{"compound": "cubic Zn7MgSe8", "space_group": "F-43m", "system": "Mg-site Au, chemically ordered alloy", "method": "HSE06", "distance from the Au atom to its nearest neighbour, Se (charge +1) [Å]": 2.50, "displacement of the Au atom from the lattice site (charge +1) [Å]": 0.14, "distance from the Au atom to its nearest neighbour, Se (charge 0) [Å]": 2.52, "displacement of the Au atom from the lattice site (charge 0) [Å]": 0.07, "distance from the Au atom to its nearest neighbour, Se (charge -1) [Å]": 2.52, "displacement of the Au atom from the lattice site (charge -1) [Å]": 0.09}
{"compound": "MgZnSe2", "space_group": "P-4m2", "system": "Au on Zn's site, an ordered alloy", "method": "DD-RSH-CAM", "distance from the Au atom to its nearest neighbour, Se (charge +1) [Å]": 2.50, "displacement of the Au atom from the lattice site (charge +1) [Å]": 0.19, "distance from the Au atom to its nearest neighbour, Se (charge 0) [Å]": 2.48, "displacement of the Au atom from the lattice site (charge 0) [Å]": 0.38, "distance from the Au atom to its nearest neighbour, Se (charge -1) [Å]": 2.51, "displacement of the Au atom from the lattice site (charge -1) [Å]": 0.45}